DFT results

Within r²SCAN+rVV10, La4ThBi5 (I4/m) is found to have a bulk modulus B of 59 GPa.

Within DFT (r2SCAN), Gd₈Lu₇GaO₂₄ (P1̄) is found to have a heat of formation of -3.63 eV atom⁻¹.